First-principles data

1. [Zn(C5H5N)(H2O)5]²⁺ in aqueous solution, octahedral, singlet, ligand bound by 1 ring N; ligand, in any protonation state: pyridine: B3LYP-D4/C-PCM with 12 explicit outer waters mean bond length from Zn to the ligand's ring N 2.105 Å, mean bond length from Zn to water 2.169 Å, number of hydrogen bonds donated to the outer waters 9, number of hydrogen bonds accepted from the outer waters 4